compound	case	theory	remark	polar metal displacement dM along the metal–oxygen chain [Å]
monolayer TaOClI (NbOI2 type, ordered Cl/I bridges, metals paired across the chlorine bridges)	energy-minimized from a polar starting model	r2SCAN+rVV10	this method missed its lab check; it has no polar well	0.000